First-principles data

F-terminated β-Ga2O3(010) (11.6 F/nm²), ligand transfer F* + SiBr4 → Br* + SiFBr3, which hands Br to a top Ga atom (originally bonded to 3 F and 2 O), 1.37 nm² cell by RPBE//r2SCAN+rVV10 (remark: not checked against measurements; the surface is metastable, as it has a lower form) -> energy of the deepest well located, relative to the separated reactants -0.43 eV, ΔE from the most strongly bound state found to the isolated products -0.42 eV
α-AlF3(11-20), ligand transfer F* + Al(CH3)3 → CH3* + AlF(CH3)2, which hands CH3 to a top Al atom (originally bonded to 5 F), 1.39 nm² cell by HSE06-D3(BJ)//r2SCAN+rVV10 (remark: not checked against measurements) -> energy of the deepest well located, relative to the separated reactants -2.65 eV, ΔE from the most strongly bound state found to the isolated products 2.33 eV